DFT results

According to transition-state theory on rev-vdW-DF2//r2SCAN+rVV10, the reaction SiH4(g) → SiH3* + H* (dissociative adsorption; SiH3 goes to the Ge rest atom and H to the Ge adatom) at an adatom and the nearest rest atom (bare Ge and bare Ge) on clean adatom-covered Ge(111)-(2×2) surface (slab model with a 1.66 nm² lateral cell) (remark: r2SCAN+rVV10 missed its lab check on barriers) has a log10 of the reaction rate per free site in s⁻¹ from the gas at 1 Torr and 300 °C of -3.9, a log10 of the reaction rate per free site in s⁻¹ from the gas at 1 Torr and 400 °C of -2.9, a log10 of the reaction rate per free site in s⁻¹ from the gas at 1 Torr and 500 °C of -2.2, a log10 k (s⁻¹) for barrier crossing from the adsorbed state, 300 °C of 2.6, a log10 k (s⁻¹) for barrier crossing from the adsorbed state, 400 °C of 3.7 and a log10 k (s⁻¹) for barrier crossing from the adsorbed state, 500 °C of 4.6.
According to transition-state theory on r2SCAN+rVV10, the etch step (*O)2Si(OH)2 + COF2(g) → (*O)2SiF(OH) + COF(OH)(g) (COF2 replacing OH) on α-quartz SiO2(0001) with 9.7 Q2 silanols (OH groups) per nm² (periodic surface cell, 1.44 nm² in area) (remark: this method missed its lab check on barriers) has a log10 of the reaction rate per free site (s⁻¹) from the gas at 1 Torr and 25 °C of -11.9, a log10 of the reaction rate per free site (s⁻¹) from the gas at 1 Torr and 250 °C of -6.8, a log10 of the reaction rate per free site (s⁻¹) from the gas at 1 Torr and 600 °C of -3.9, a log10 k (k in s⁻¹) at 25 °C, starting from the adsorbed state of -6.4, a log10 k (k in s⁻¹) at 250 °C, starting from the adsorbed state of 0.8 and a log10 k (k in s⁻¹) at 600 °C, starting from the adsorbed state of 4.6.